Simulation summary

* Y2Zr2O2N2I3F in Pmmn: r2SCAN+rVV10 heat of formation -2.65 eV/atom
* SnGe5Si in P-1: DFT-r2SCAN heat of formation 0.03 eV/atom